tantalum(III) nitride (TaN) (P-62m), nickel impurity atoms dissolved, rich limits set by the pure elements or spontaneous vacancies, ignoring other compounds by optB86b-vdW on r²SCAN geometries (remark: the same calculation in r2SCAN missed its lab check; may not be converged with the cell's size; this route is in doubt) -> Q (V_Ta mechanism, equilibrium, Ta-rich, from the most stable site) 6.18 eV, equilibrium E_a for Ta-vacancy-assisted diffusion from the ground-state site, N-rich 3.49 eV